Simulation summary

HSE06 run on InS (indium monosulfide), ultrathin sheet, uniaxial strain of +1.6% in the sheet plane, transverse to the shortest primitive vector finished: E_vac − E_VBM = 6.84 eV
HSE06@PBE run on Sn₂SSe, ultrathin sheet, εxx = +2.4%, other strain components zero, x ∥ shortest lattice vector finished: E_vac − E_VBM = 4.60 eV
PBEsol run on GeTe (germanium monotelluride), ultrathin sheet finished: E_vac − E_VBM = 4.06 eV
PBE run on InSe, sheet, +2.4% uniaxial strain in its plane, at right angles to a shortest lattice vector, other dimensions held finished: E_vac − E_VBM = 5.88 eV
rev-vdW-DF2 run on Sb2Se2Te, sheet (remark: doubtful) finished: E_vac − E_VBM = 4.31 eV
HSEsol run on SnSSe, sheet (remark: doubtful) finished: E_vac − E_VBM = 6.49 eV
HSE06@PBE run on SnSe (tin monoselenide), ultrathin sheet, biaxial strain ε∥ = -2% finished: E_vac − E_VBM = 4.32 eV
r²SCAN+rVV10+SOC run on MoS2, sheet finished: E_vac − E_VBM = 6.13 eV
r²SCAN+rVV10 run on WTe₂ (tungsten telluride), ultrathin sheet, uniaxial strain of -0.8% in the sheet plane, transverse to the shortest primitive vector finished: E_vac − E_VBM = 4.87 eV
PBE+D3 run on Cd₂ZnCl₆, ultrathin sheet, biaxial strain ε∥ = +3.6% finished: E_vac − E_VBM = 8.03 eV
RPBE+D3 run on Bi2Te2S, sheet, +3.6% uniaxial strain along a shortest lattice vector finished: E_vac − E_VBM = 5.46 eV
rev-vdW-DF2 run on GeSb₂Se₄, ultrathin sheet (remark: doubtful) finished: E_vac − E_VBM = 5.04 eV
r2SCAN run on AlSe (aluminum monoselenide), ultrathin sheet, at the lattice parameters of GaSe finished: E_vac − E_VBM = 6.02 eV
HSE06 run on VOBrI, ultrathin sheet, at the lattice parameters of NbOBrI finished: E_vac − E_VBM = 6.51 eV
HSE06@PBE run on SnAsSe, ultrathin sheet, at the lattice parameters of GeAsSe finished: E_vac − E_VBM = 5.54 eV
HSE06@PBE run on W₂Se₃S, ultrathin sheet, biaxial strain ε∥ = +2.4% (remark: doubtful) finished: E_vac − E_VBM = 5.31 eV